Computed values

Formula, Symmetry, Method, Remark, Formation energy per atom [eV/atom]
C25H23NSe, "C2, No. 5", PBEsol+D3, doubtful: it includes the strain energy of another functional's geometry, 0.03
TiVSn2S8, P-3m1, PET-OMat-S (machine-learned potential), doubtful: it includes the strain energy of another functional's geometry, -0.66